With PBEsol, we obtain for TiMnCo (Imma, orthorhombic) a magnetic moment per atom of 0.22 μB per atom.
Calculations on Mn3FeP4 (Pm, monoclinic) (+1.5% biaxial strain in the (010) plane) with PBE yield a magnetic moment per atom of 0.49 μB per atom.